With PBEsol, we obtain for the Σ5 (310)[001] symmetric tilt grain boundary in diamond-cubic Si (remark: from thin grains and few k-points, so it can be tenths of an eV off) a highest occupied state energy referenced to the bulk valence-band maximum of -0.22 eV and a lowest unoccupied level relative to the bulk conduction band minimum of 0.13 eV.